crystal & space group & case & functional & remark & result \\
\hline
cubic Mg$_{4}$ZnCd$_{3}$Hg$_{4}$ & No. 215 & at the lattice parameters of Mg$_{4}$ZnCd$_{3}$In$_{4}$ & DFT (LDA) & - & density of states within about 0.4 eV of the Fermi level 0.388 states/eV per atom \\
monoclinic Ca$_{4}$O$_{3}$F$_{2}$ & No. 12 & - & DFT-r2SCAN & - & volume 15.3 Å³ per atom \\
Ir2CdAl & P4/mmm & on the lattice of Ir2ZnAl & BLYP & doubtful & mean Fermi velocity 7.754 10⁵ m/s \\
BAl3P2As2 & Pmm2 & - & LAK & doubtful: it includes the strain energy of another functional's geometry & formation energy -0.39 eV per atom \\
Rb2Zn2OSeS & Cm & - & DFT (LDA) & - & hole mass (harmonic mean over directions) 0.625 m_e; highest zone-centre vibration of the computed cell 668.2 cm⁻¹ \\
B1 MgO & - & under uniaxial strain of -2% in the [001] direction & PET-OMAD-S (machine-learned potential) & - & energy relative to the unstrained cell 3.179 meV/atom; uniaxial stress, positive in tension -5.625 GPa \\
La2Hf2O7 & C2/m & - & DFT-r2SCAN & - & electron effective mass 0.52 electron masses \\
K4Pd2Te3Se & Cm & - & DFT-PBEsol & - & volume 30.4 Å³ per atom \\
rhombohedral Cs$_{2}$RbNi$_{3}$H$_{9}$ & No. 166 & - & r2SCAN+rVV10 & - & density of states within about 0.4 eV of the Fermi level 0.244 states/eV per atom \\
trigonal HfTaNb$_{2}$C$_{2}$ & No. 156 & - & PBEsol+DMFT & - & largest lasting moment of a d shell in the paramagnet 0.068 μB; largest instantaneous moment of a d shell 1.684 μB; mass enhancement of the quasiparticles 1.028 \\
orthorhombic VNi$_{2}$ & No. 63 & at the lattice parameters of NbNi$_{2}$ & DFT-HSE06 & - & density of states within about 0.4 eV of the Fermi level 0.413 states/eV per atom; highest zone-centre vibration of the computed cell 234.4 cm⁻¹ \\
rhombohedral HgBe$_{3}$S$_{3}$Se & No. 160 & under uniaxial strain of +2% in the [11$\bar{2}$0] direction & DFT-r2SCAN & - & volume 17.8 Å³ per atom \\
tetragonal LaTi$_{2}$InC & No. 123 & - & DFT-HSE06 & - & computed band gap 0.00 eV \\
trigonal SrInSiH & No. 156 & - & DFT-PBEsol & - & elastic Debye temperature 331.1 K \\
Ti3C2P & P63/mmc & - & HSE12s & - & computed band gap 0.00 eV \\
monoclinic CsLiCd$_{3}$O$_{4}$ & No. 8 & - & DFT-r2SCAN & - & hole mass (harmonic mean over directions) 0.956 m_e \\
Cs4SiGeS6 & Cm & - & DFT-PBEsol & doubtful & hole mass (harmonic mean over directions) 1.817 m_e \\
CuAlSiSe4 & I-4 & - & r2SCAN+D3(BJ)+SOC & - & computed smallest direct gap 2.300 eV \\
cubic InNbCu$_{4}$ & No. 216 & - & r2SCAN-L & doubtful: a missing or small moment may come from starting with too little spin, or none & formation energy 0.12 eV per atom \\
Nb4Se3S & P-6m2 & - & DFT-HSE06 & - & lowest optical phonon at the zone centre (negative if imaginary) 90.57 cm⁻¹ \\
tetragonal BaPtGa$_{3}$ & No. 107 & - & DFT-r2SCAN & - & density of states within about 0.2 eV of the Fermi level 0.449 states/eV per atom; Drude plasma energy (mean over directions) 5.101 eV; Drude plasma energy (in the basal plane) 5.528 eV; Drude plasma energy (along c) 4.116 eV; resistivity times mean free path, ρλ (mean over directions) 13.70 10⁻¹⁶ Ω m²; resistivity times mean free path, ρλ (in the basal plane) 11.49 10⁻¹⁶ Ω m² \\
orthorhombic Ca$_{3}$Ag$_{2}$Ga & No. 65 & - & DFT-PBEsol & without LO-TO splitting & highest zone-center phonon 186 cm⁻¹ \\
Ta2PtPd & Cmmm & +0.5% biaxial strain in the (001) plane & DFT-PBEsol & - & lowest optical phonon at the zone centre (negative if imaginary) 63.63 cm⁻¹ \\
triclinic LiAgIn$_{2}$Se$_{3}$Te & No. 1 & - & DFT-r2SCAN & doubtful & mean electronic relative permittivity 6.792; long-wavelength refractive index (mean over directions) 2.606 \\